Computed values

| compound | symmetry | case | functional | remark | result |
|---|---|---|---|---|---|
| ordered Na0.5Cs0.5SrCl3 | R3 | - | BLYP | - | ΔHf -2.53 eV per atom |
| Zn2BeMgS4 | P3m1 | - | DFT-PBEsol | - | atomic volume 18.7 Å3/atom |
| Ga2Pt3Mn | P-3m1 | - | WC | not the ground state | magnetization M 0.67 μB per atom |
| Zr2Hf | P6/mmm | - | DFT-HSE06 | - | frequency of the lowest Γ-point optical mode (negative values denote imaginary frequencies) 102.3 cm-1 |
| half-Heusler PdMgSb | - | - | DFT-PBEsol | - | ΔHf -0.63 eV per atom |
| Pb2SiGeC2 | P3m1 | - | DFT-HSE06 | - | K0 50 GPa |
| LaLu3O6 | Pmn21 | +1% biaxial strain in the (100) plane | DFT-r2SCAN | - | low-frequency dielectric constant 26.4 |
| Mn4Fe3Ni | P4/mmm | - | DFT-PBEsol | - | atomic volume 10.9 Å3/atom |
| ZnHf2N | P63/mmc | - | PET-OMat-S (machine-learned potential) | without LO-TO splitting | maximum zone-center phonon frequency (no LO-TO splitting) 531 cm-1 |
| ordered Hg0.25Mg0.75S0.75Se0.25 | R3m | - | DFT-PBEsol | - | K0 55 GPa |
| trigonal Se | P3121 | +1% uniaxial strain along [0001] | rVV10 | - | E_strain 0.489 meV atom⁻¹; uniaxial stress σ (positive in tension) 0.589 GPa |
| PSCl | P3m1 | - | MVS | - | harmonic mean of the directional hole effective masses 0.933 m0 |